Task: estimate the r²SCAN+U result for Na2GaMoF8 in Cmmm.
Answer: mean electron mass 0.94 electron masses

Task: estimate the r²SCAN+rVV10 result for RbBaVS4 in P21/m.
Answer: mean electron mass 2.70 electron masses